Calculated properties

| formula | space group | case | theory | remark | surface energy [J/m²] |
|---|---|---|---|---|---|
| Cs2 S1 Te2 Zn2 | C2/m, No. 12 | (010) surface plane, 11.0 Å film | PET-OMat-S (machine-learned potential) | - | 0.17 |
| Ca1 Cu1 Sb1 | P63/mmc, No. 194 | (11-20) surface plane, 6.6 Å film | GAM | - | 0.67 |
| Nb2 Ta2 Ti1 | C2/m, No. 12 | (100) surface plane, 13.4 Å film | r²SCAN+SOC | - | 2.86 |
| Ga1 Mg2 | R32, No. 155 | (10-10) surface plane, 7.7 Å film | AM05 | doubtful: it includes the strain energy of another functional's geometry | 0.82 |
| ordered GaP0.8As0.2 | I-4m2, No. 119 | (100) surface plane, 7.8 Å film | MACE-MPA-0 (machine-learned potential) | - | 0.68 |
| V6Ga2C | I4/mmm | (101) surface, 13.2 Å film | DFT-PBEsol | - | 2.53 |
| cubic titanium trialuminide | - | (111) surface plane, 6.8 Å film | BLYP | doubtful: it includes the strain energy of another functional's geometry | 0.50 |
| SrAu2Sn2 | P21/m | (010) surface, 4.6 Å film | MACE-MPA-0 (machine-learned potential) | - | 0.48 |
| Ca1 Sb2 Zn2 | P-3m1, No. 164 | (10-11) surface plane, 10.2 Å film | DFT-r2SCAN | - | 0.35 |
| Fe1 Hf1 P1 | Pnma, No. 62 | (100) surface plane, 12.4 Å film | DFT-PBEsol | - | 2.72 |
| ordered PbSnS1.5Se0.5 | P4mm, No. 99 | (110) surface plane, 8.8 Å film | DFT (LDA) | doubtful: it includes the strain energy of another functional's geometry | 0.34 |
| Ag1 In1 Pt1 Sc1 | F-43m, No. 216 | (110) surface plane, 9.3 Å film | DFT-r2SCAN | - | 1.14 |
| LaAg4Al2 | I4/mmm | (100) surface, 3.5 Å film | DFT-r2SCAN | - | 1.17 |
| Mg1 Pb3 S2 Se2 | R-3m, No. 166 | (10-10) surface plane, 5.9 Å film | DFT (LDA) | doubtful: it includes the strain energy of another functional's geometry | 0.59 |
| V3SiC | Pnma | (001) surface, 16.7 Å film | PET-OMAD-S (machine-learned potential) | - | 2.72 |
| Rb2HOBr | P21/m | (100) surface, 13.1 Å film | DFT-HSE06 | - | 0.16 |
| Bi1 In1 Se3 | Pnma, No. 62 | (001) surface plane, 13.5 Å film | GAM | doubtful: it includes the strain energy of another functional's geometry | 0.04 |
| Cs5 F4 H1 | I4/m, No. 87 | (110) surface plane, 13.4 Å film | optPBE-vdW | doubtful: it includes the strain energy of another functional's geometry | 0.32 |
| Be1 S5 Zn4 | I-4m2, No. 119 | (100) surface plane, 5.6 Å film | PET-OMAD-S (machine-learned potential) | - | 0.58 |
| S1 Te2 Zn3 | Imm2, No. 44 | (100) surface plane, 12.4 Å film | DFT-PBEsol | - | 0.33 |
| Co5 Cu2 | R-3m, No. 166 | (11-20) surface plane, 3.7 Å film | DFT-r2SCAN | - | 2.35 |
| Al1 Pd8 | I4/mmm, No. 139 | (001) surface plane, 7.7 Å film | DFT-PBEsol | - | 1.93 |
| Cl6 Na1 Tl2 Y1 | R-3, No. 148 | (11-20) surface plane, 7.5 Å film | DFT-HSE06 | - | 0.21 |
| Co3 Ni1 Rh2 | P3m1, No. 156 | (11-20) surface plane, 7.7 Å film | rev-vdW-DF2 | doubtful: it includes the strain energy of another functional's geometry | 2.68 |